First-principles data

Compound  Symmetry  System  Method  Remark  Result
Ag2ZnGeSe4  I-4  electrons  r2SCAN with spin–orbit coupling  The undoped crystal's own electrons and holes change the coefficient by 10 μV/K or more up to 10¹⁸ per cm³ at 900 K, and the second set's often at heavier doping and lower temperature too. Those values hang on the gap, and on giving electrons and holes the same relaxation time. r2SCAN usually makes a gap too narrow. HSE06 gives these bands a gap of 1.23 eV  peak thermoelectric power factor per relaxation time at 900 K for a thermopower magnitude of 100 μV/K or more 6.0 ×10¹⁰ W/(m K² s)
HfMgN2  #62  n-type conduction  r2SCAN with spin–orbit coupling  -  maximum power factor per unit relaxation time (PF/τ) at 300 K 6.9 ×10¹⁰ W/(m K² s); maximum power factor per unit relaxation time (PF/τ) at 600 K 17 ×10¹⁰ W/(m K² s); maximum power factor per unit relaxation time (PF/τ) at 900 K 29 ×10¹⁰ W/(m K² s)
Bi4Pd4Zr3  #121  mobile holes (h⁺)  HSE06 with spin–orbit coupling  -  peak thermoelectric power factor per relaxation time at 300 K for a thermopower magnitude of 100 μV/K or more 12 ×10¹⁰ W/(m K² s)
CsAlBr4  Pnma  electrons  r2SCAN with spin–orbit coupling  -  maximum power factor per unit relaxation time (PF/τ) at 300 K 2.5 ×10¹⁰ W/(m K² s); maximum power factor per unit relaxation time (PF/τ) at 600 K 6.8 ×10¹⁰ W/(m K² s); maximum power factor per unit relaxation time (PF/τ) at 900 K 12 ×10¹⁰ W/(m K² s)
Ag9BS6  #1  mobile holes (h⁺)  HSE06 with spin–orbit coupling  -  maximum power factor per unit relaxation time (PF/τ) at 300 K 11 ×10¹⁰ W/(m K² s); maximum power factor per unit relaxation time (PF/τ) at 600 K 24 ×10¹⁰ W/(m K² s); maximum power factor per unit relaxation time (PF/τ) at 900 K 30 ×10¹⁰ W/(m K² s)
Sr2SeS  P4/mmm  holes  r2SCAN with spin–orbit coupling  -  maximum power factor per unit relaxation time (PF/τ) at 300 K 6.5 ×10¹⁰ W/(m K² s); maximum power factor per unit relaxation time (PF/τ) at 600 K 23 ×10¹⁰ W/(m K² s); maximum power factor per unit relaxation time (PF/τ) at 900 K 47 ×10¹⁰ W/(m K² s)
Zr2SrF10  #15  n-type conduction  r2SCAN with spin–orbit coupling  -  maximum power factor per unit relaxation time (PF/τ) at 300 K 6.6 ×10¹⁰ W/(m K² s); maximum power factor per unit relaxation time (PF/τ) at 600 K 12 ×10¹⁰ W/(m K² s); maximum power factor per unit relaxation time (PF/τ) at 900 K 13 ×10¹⁰ W/(m K² s)
SnTb2S5  #55  n-type conduction  HSE06  -  peak thermoelectric power factor per relaxation time at 300 K for a thermopower magnitude of 100 μV/K or more 2.3 ×10¹⁰ W/(m K² s); peak thermoelectric power factor per relaxation time at 600 K for a thermopower magnitude of 100 μV/K or more 9.6 ×10¹⁰ W/(m K² s); peak thermoelectric power factor per relaxation time at 900 K for a thermopower magnitude of 100 μV/K or more 22 ×10¹⁰ W/(m K² s)